Calculated properties

FeCo5Ga2 (I4/mmm), (101) surface by r2SCAN meta-GGA → specific surface energy 2.14 J m-2
Mn6Co5Ga (Cmmm), (100) surface by r2SCAN meta-GGA → specific surface energy 2.17 J m-2
Mn2Pd3Sn(001) surface (C2/m) by r2SCAN meta-GGA → specific surface energy 1.27 J m-2
Fe8Ir(210) surface (I4/mmm) by r2SCAN meta-GGA → specific surface energy 2.60 J m-2
Ba2CdTe3(100) surface (Pnma) by r2SCAN+rVV10 → specific surface energy 0.56 J m-2
FeCrO3 (R3c), (11-20) surface by r2SCAN meta-GGA → specific surface energy 1.74 J m-2
CaBe2N2(001) surface (I4/mcm) by r2SCAN meta-GGA → specific surface energy 1.09 J m-2
Gd3CuO6 (P-1), (110) surface by r2SCAN meta-GGA → specific surface energy 1.07 J m-2
Zr3Ir(112) surface (I-42m) by r2SCAN meta-GGA → specific surface energy 1.79 J m-2
InSbTe3(001) surface (P21/m) by r2SCAN+rVV10 → specific surface energy 0.16 J m-2
B20 ruthenium monosilicide(201) surface by r2SCAN meta-GGA → specific surface energy 2.33 J m-2
P4O7Se (P-1), (001) surface by r2SCAN+rVV10 → specific surface energy 0.16 J m-2